crystal & space group & system & method & volume [Å³ per atom] \\
\hline
TiCo2Mn & Fm-3m, No. 225 & - & PET-OMat-S (machine-learned potential) & 12.5 \\
MgAl & P2/m, No. 10 & -0.5% uniaxial strain along [001] & DFT (LDA) & 18.9 \\